DFT results

- YPt4GaAl2 (No. 166), Ga-site Si, 1 in 4: HSE06 (remark: doubtful) energy of substitution 0.08 eV
- TaW2SnS8 (No. 156), neutral vacancy on the W sublattice (site 1 of 2), 36-atom cell: r²SCAN+rVV10 density of states N(E) averaged over approximately EF ± 0.4 eV 0.228 states/eV per atom
- Sc2CuGa2 (C2/m): HSE06 density of states N(E) averaged over approximately EF ± 0.4 eV 0.426 states/eV per atom
- Ge3Si7C2 (No. 8), neutral vacancy on the Si sublattice (site 4 of 7), 36-atom cell, from the pure elements: PBEsol E_f 2.64 eV
- CdHg2ZnS4 (R3m): HSE06 computed widest band gap in the vicinity of the Fermi level 1.258 eV, computed energy separation between the highest filled and lowest empty states 1.258 eV
- CaLaInSn (No. 216), neutral antisite Ca on the Sn sublattice, 32-atom cell, from the pure elements: PBEsol (remark: doubtful) E_f 0.90 eV
- Hf2Ti2Al3 (No. 65), Hf-site Na, 1 in 8: r2SCAN density of states N(E) averaged over approximately EF ± 0.4 eV 0.642 states/eV per atom
- (001) ScFe4Si2 surface (No. 136), 7.4 Å film: PBEsol magnetic moment 0.83 μB per atom